* BaCdAu2Zn in No. 22: SevenNet-l3i5 (machine-learned potential) shear modulus (Hill average) 10.28 GPa, Young's modulus (Hill average) 28.76 GPa, elastic constant C11 53.59 GPa, elastic constant C12 39.16 GPa, elastic constant C13 45.32 GPa, elastic constant C33 70.92 GPa
* MgCdZn2O4 in No. 119: PBEsol shear modulus (Hill average) 68.77 GPa, Young's modulus (Hill average) 181.3 GPa, elastic constant C11 233.9 GPa, elastic constant C12 117.2 GPa, elastic constant C13 132.6 GPa
* Hf2ZrN4 in No. 12: PBEsol shear modulus (Hill average) 123.3 GPa, Young's modulus (Hill average) 307.5 GPa, highest zone-centre vibration of the computed cell 742.0 cm⁻¹, energy of mixing from Hf3N4 and Zr3N4 in the C2/m structure 2.717 meV/atom, Poisson's ratio (Hill average) 0.247, longitudinal speed of sound in a polycrystal 6.338 km/s
* CoAg5 in Cmmm: PET-OMat-S (machine-learned potential) (remark: not the ground state) shear modulus (Hill average) 24.82 GPa, Young's modulus (Hill average) 68.69 GPa, Poisson's ratio (Hill average) 0.384, longitudinal speed of sound in a polycrystal 3.659 km/s, transverse speed of sound in a polycrystal 1.588 km/s, elastic Debye temperature 208.4 K
* CaMg2NSb in P4/mmm: PBEsol shear modulus (Hill average) 58.05 GPa, Young's modulus (Hill average) 137.8 GPa, elastic constant C11 137.9 GPa, elastic constant C12 61.98 GPa, elastic constant C13 29.41 GPa, elastic constant C33 145.0 GPa
* Ag3SeF2 in No. 71: SevenNet-0 (machine-learned potential) (remark: doubtful: it relaxed to a cell whose proportions differ from the given one's by over 8%) shear modulus (Hill average) 6.77 GPa, Young's modulus (Hill average) 19.44 GPa, Poisson's ratio (Hill average) 0.436, longitudinal speed of sound in a polycrystal 2.909 km/s, transverse speed of sound in a polycrystal 0.981 km/s, elastic Debye temperature 128.4 K
* Sc2RuCu2 in No. 139: PET-OMat-S (machine-learned potential) shear modulus (Hill average) 51.74 GPa, Young's modulus (Hill average) 134.4 GPa, elastic constant C11 181.4 GPa, elastic constant C12 86.72 GPa, elastic constant C13 72.42 GPa, elastic constant C33 175.0 GPa
* BaSr3SSe3 in No. 47: PET-MAD-S 1.6 (machine-learned potential) shear modulus (Hill average) 29.57 GPa, Young's modulus (Hill average) 72.69 GPa, highest zone-centre vibration of the computed cell 196.5 cm⁻¹, energy of mixing from Ba4SSe3 and Sr4SSe3 in the Pmmm structure 15.07 meV/atom, Poisson's ratio (Hill average) 0.229, longitudinal speed of sound in a polycrystal 4.365 km/s
* CdHg2Zn2S5 in Imm2: Stillinger-Weber (force field) shear modulus (Hill average) 25.92 GPa, Young's modulus (Hill average) 69.56 GPa, Poisson's ratio (Hill average) 0.342, longitudinal speed of sound in a polycrystal 4.290 km/s, transverse speed of sound in a polycrystal 2.103 km/s, elastic Debye temperature 248.0 K
* Mg4Zn4Se3S5 in No. 1: PET-OMat-S+D3(BJ) (machine-learned potential) shear modulus (Hill average) 21.42 GPa, Young's modulus (Hill average) 57.63 GPa, highest zone-centre vibration of the computed cell 366.0 cm⁻¹, energy of mixing from MgZnS2 and MgZnSe2 in the Pna21 structure 1.236 meV/atom, Poisson's ratio (Hill average) 0.345, longitudinal speed of sound in a polycrystal 5.048 km/s
* Hg5MgS4Te2 in No. 156: r²SCAN shear modulus (Hill average) 14.00 GPa, Young's modulus (Hill average) 38.39 GPa, elastic constant C11 68.71 GPa, elastic constant C12 41.63 GPa, elastic constant C13 36.25 GPa, elastic constant C33 81.42 GPa
* LiNbOsGe in No. 216: LDA shear modulus (Hill average) 87.07 GPa, Young's modulus (Hill average) 229.1 GPa, elastic constant C11 272.9 GPa, elastic constant C12 174.0 GPa, elastic constant C44 127.1 GPa
* Cu2IrAg in No. 47: MACE-MPA-0 (machine-learned potential) shear modulus (Hill average) 42.81 GPa, Young's modulus (Hill average) 115.7 GPa, Poisson's ratio (Hill average) 0.351, longitudinal speed of sound in a polycrystal 3.865 km/s, transverse speed of sound in a polycrystal 1.849 km/s, elastic Debye temperature 255.9 K
* Sn3Ge3N8 in No. 166: PBEsol shear modulus (Hill average) 114.7 GPa, Young's modulus (Hill average) 288.6 GPa, elastic constant C11 379.4 GPa, elastic constant C12 121.9 GPa, elastic constant C13 89.75 GPa
* TaNbAsP in No. 44: PET-OMat-S (machine-learned potential) shear modulus (Hill average) 100.1 GPa, Young's modulus (Hill average) 253.8 GPa, Poisson's ratio (Hill average) 0.267, longitudinal speed of sound in a polycrystal 5.804 km/s, transverse speed of sound in a polycrystal 3.273 km/s, elastic Debye temperature 422.7 K
* Ta2Ti2VN5 in No. 187: PET-OMat-S (machine-learned potential) shear modulus (Hill average) 199.1 GPa, Young's modulus (Hill average) 487.3 GPa, elastic constant C11 564.0 GPa, elastic constant C12 141.5 GPa, elastic constant C13 129.5 GPa, elastic constant C33 732.7 GPa
* Cu2ZnPbS4 in No. 121: PET-OMAD-S (machine-learned potential) shear modulus (Hill average) 24.43 GPa, Young's modulus (Hill average) 65.60 GPa, elastic constant C11 89.77 GPa, elastic constant C12 59.62 GPa, elastic constant C13 60.08 GPa, elastic constant C33 86.11 GPa
* Al2B4As5P in No. 8: PET-OMat-S (machine-learned potential) shear modulus (Hill average) 65.18 GPa, Young's modulus (Hill average) 159.4 GPa, highest zone-centre vibration of the computed cell 698.7 cm⁻¹, energy of mixing from AlB2As3 and AlB2P3 in the P3m1 structure 12.80 meV/atom, Poisson's ratio (Hill average) 0.223, Vickers hardness (empirical estimate) 9.842 GPa
* SrAl2O4 in Fd-3m: PET-MAD-S 1.6+D3(BJ) (machine-learned potential) shear modulus (Hill average) 34.41 GPa, Young's modulus (Hill average) 96.44 GPa, elastic constant C11 179.2 GPa, elastic constant C12 154.1 GPa, elastic constant C44 65.71 GPa, Poisson's ratio (Hill average) 0.401
* Mg4SnSe5 in Immm: PET-OMAD-S (machine-learned potential) shear modulus (Hill average) 35.16 GPa, Young's modulus (Hill average) 87.78 GPa, Poisson's ratio (Hill average) 0.248, longitudinal speed of sound in a polycrystal 4.724 km/s, transverse speed of sound in a polycrystal 2.734 km/s, elastic Debye temperature 324.6 K
* Cd7S6Se in No. 160: Stillinger-Weber (force field) shear modulus (Hill average) 39.86 GPa, Young's modulus (Hill average) 97.88 GPa, elastic constant C11 115.8 GPa, elastic constant C12 33.80 GPa, elastic constant C13 30.09 GPa, elastic constant C33 119.7 GPa
* Ag2B2SeTe3 in No. 5: MACE-MPA-0 (machine-learned potential) shear modulus (Hill average) 10.41 GPa, Young's modulus (Hill average) 29.19 GPa, Poisson's ratio (Hill average) 0.402, longitudinal speed of sound in a polycrystal 3.201 km/s, transverse speed of sound in a polycrystal 1.297 km/s, elastic Debye temperature 152.8 K
* Cu2CaSnSe3S in No. 8: PET-OMat-S (machine-learned potential) shear modulus (Hill average) 12.37 GPa, Young's modulus (Hill average) 34.21 GPa, Poisson's ratio (Hill average) 0.384, longitudinal speed of sound in a polycrystal 3.797 km/s, transverse speed of sound in a polycrystal 1.651 km/s, elastic Debye temperature 188.9 K
* TiSn3C4 in P3m1: PET-MAD-S 1.6 (machine-learned potential) shear modulus (Hill average) 74.59 GPa, Young's modulus (Hill average) 191.1 GPa, elastic constant C11 264.3 GPa, elastic constant C12 105.3 GPa, elastic constant C13 75.11 GPa, elastic constant C33 270.2 GPa
* Ag4Zn2Si2Se3S5 in P1: PBEsol shear modulus (Hill average) 20.44 GPa, Young's modulus (Hill average) 55.58 GPa, highest zone-centre vibration of the computed cell 502.6 cm⁻¹, energy of mixing from Ag2ZnSiS4 and Ag2ZnSiSe4 in the Pmn21 structure -0.038 meV/atom, Poisson's ratio (Hill average) 0.360, longitudinal speed of sound in a polycrystal 4.347 km/s
* LaCu2Al3 in P6/mmm: PET-OMAD-S (machine-learned potential) shear modulus (Hill average) 56.11 GPa, Young's modulus (Hill average) 138.7 GPa, elastic constant C11 153.3 GPa, elastic constant C12 46.31 GPa, elastic constant C13 54.06 GPa, elastic constant C33 174.8 GPa
* Rb2AuI in P4/mmm: PET-OMat-S (machine-learned potential) shear modulus (Hill average) 5.85 GPa, Young's modulus (Hill average) 14.86 GPa, elastic constant C11 23.49 GPa, elastic constant C12 4.19 GPa, elastic constant C13 4.50 GPa, elastic constant C33 23.70 GPa
* InAl2P3 in No. 31: r²SCAN shear modulus (Hill average) 45.63 GPa, Young's modulus (Hill average) 115.6 GPa, Poisson's ratio (Hill average) 0.267, Vickers hardness (empirical estimate) 6.890 GPa, longitudinal speed of sound in a polycrystal 6.613 km/s
* LaY3Ni4 in No. 8: MACE-MPA-0 (machine-learned potential) shear modulus (Hill average) 22.63 GPa, Young's modulus (Hill average) 61.37 GPa, highest zone-centre vibration of the computed cell 164.4 cm⁻¹, energy of mixing from LaNi and YNi in the Cmcm structure 5.645 meV/atom, Poisson's ratio (Hill average) 0.356, longitudinal speed of sound in a polycrystal 3.988 km/s
* LaYSc2Au4Al4 in C2/m: PET-OMAD-S (machine-learned potential) shear modulus (Hill average) 42.60 GPa, Young's modulus (Hill average) 110.6 GPa, Poisson's ratio (Hill average) 0.299, longitudinal speed of sound in a polycrystal 4.211 km/s, transverse speed of sound in a polycrystal 2.256 km/s, elastic Debye temperature 276.1 K
* TiWCu in No. 129: PET-MAD-S 1.6 (machine-learned potential) shear modulus (Hill average) 82.69 GPa, Young's modulus (Hill average) 213.2 GPa, elastic constant C11 256.9 GPa, elastic constant C12 140.3 GPa, elastic constant C13 111.0 GPa, elastic constant C33 279.4 GPa
* Hg4S3Te in No. 160: vdW-DF2 shear modulus (Hill average) 9.34 GPa, Young's modulus (Hill average) 25.73 GPa, elastic constant C11 51.43 GPa, elastic constant C12 27.90 GPa, elastic constant C13 24.54 GPa, elastic constant C33 57.38 GPa